First-principles data

Formula  Symmetry  Case  Method  Remark  Highest Γ-point phonon frequency [cm⁻¹]
ZrSn2S4Se2  P3m1  at 2 GPa  HSE06+D3(BJ)  without LO-TO splitting  373
hexagonal NbNiCuAl  P6̄m2, #187  -  SevenNet-l3i5 (machine-learned potential)  without LO-TO splitting  345